Simulation summary

* glassy Al0.49Si0.28B0.23O1.093N0.364: r²SCAN+rVV10 (remark: a learned potential made the glass) ρ 2.694 g/cm3, E-modulus 123.408 GPa, ⟨CN_cation⟩ 3.935, mean bond length ⟨d⟩ 1.706 Å, formation energy -2.455 eV/atom